Computed values

According to PBEsol, intermetallic W₂NbAl₅ (I4/mmm) has a volume of 15.4 Å³/atom.
According to WC, intermetallic RuCu₃Ga₅ (I4̄m2) (pressure: 5 GPa) has a calculated electronic band gap of 0.00 eV.
At the WC level, intermetallic W₂RuCo₅ (Amm2) shows a density of states within about 0.2 eV of the Fermi energy of 0.889 states/eV per atom.
According to PBEsol, SnGe3 (R3m) (at 1.5 GPa) has a volume of 25.1 Å³/atom.